GGA-PBEsol run on InScN2 [P2/m, monoclinic] finished: me* = 0.31 m₀
r2SCAN+D4 run on AlGa2BAs4 [Pmm2, orthorhombic] (remark: doubtful) finished: me* = 0.20 m₀
r²SCAN run on AgRbCl2 [P-3m1, trigonal] finished: me* = 0.37 m₀
LDA+SOC run on MoWTe4 [P-6m2, hexagonal], +1.5% equibiaxial strain in (0001), other strain components zero (remark: doubtful) finished: me* = 0.50 m₀
GGA-PBEsol run on Al2PAs [P3m1, trigonal], under +2.4% shear between [1-100] and [0001] (remark: doubtful) finished: me* = 0.32 m₀
r²SCAN run on TiHf3O8 [C222, orthorhombic] finished: me* = 1.03 m₀
r²SCAN run on Al2GaInP4 [Pm, monoclinic], -1.5% [010] uniaxial strain (remark: doubtful) finished: me* = 0.36 m₀
LDA run on HfGe5N8 [R-3m] finished: me* = 0.21 m₀
AM05 run on AlGa3In4N8 [Pm, monoclinic], under +1.5% shear between [001] and [010] finished: me* = 0.08 m₀
r²SCAN run on gamma-Ca2SiO4 [Pnma], -3% biaxial strain in the (001) plane finished: me* = 0.59 m₀
r2SCAN+rVV10 run on NaAuC2N2 [R-3], at 7.5 GPa finished: me* = 0.06 m₀
GGA-PBEsol run on tin(IV) nitride [P31c, trigonal] finished: me* = 0.09 m₀
rev-vdW-DF2 run on AlB7As8 [Fmm2, orthorhombic] finished: me* = 0.29 m₀
GLLB-SC run on HgCd5S6 [P3m1, trigonal], under +2.25% shear between [0001] and [11-20] finished: me* = 0.15 m₀
WC run on alpha-quartz GeO2 [P3221], -0.75% uniaxial strain along [1-100] finished: me* = 0.40 m₀
r²SCAN run on GeSi2O6 [C2, monoclinic], +0.5% equibiaxial strain in (001) finished: me* = 0.52 m₀